MS-PBEl gives substitutional Ge on the N site (GeN) in pyrite-type PtN2 (1 of 16 replaced) (remark: doubtful: the moment doesn't fit the electron count, so bands are partly filled on this k-mesh) a total spin moment per cell of 0.533 μB and a largest local magnetic moment (spin contribution) of 0.173 μB.
PBEsol+DMFT predicts that a neutral missing N atom (VN) (next to 2 Hf, 2 Nb and 2 Zr) in Hf2ZrNbN4 in P4/mmm (32-site supercell) has a long-time d-shell moment in the paramagnet (maximum over sites) of 0.114 μB and a largest instantaneous d-electron local moment of 1.640 μB.
HSE06 gives Tl4InI5 in Immm a V/N of 44.6 Å³ per atom.
rVV10 gives MoOCl3 in C2 (remark: doubtful: the result may have an error that comes from the set-up or the analysis) a largest local magnetic moment (spin contribution) of 0.457 μB.